Computed values

threefold-coordinated Ga atom with one dangling bond and three As neighbours, near the interface between Al2O3 and In0.5Ga0.5As(110), 1.2 Å into the In0.5Ga0.5As from interface 1, the upper (110) face of In0.5Ga0.5As against Al2O3, total charge 0, reaction: Ga-H + H2O → Ga-OH + H2
functional: HISS
remark: one path at one site in one model; the products have a lower arrangement; not checked against measurements
ΔE of the final state (reference: passivated site alone at q = 0 and free H2O): -0.35 eV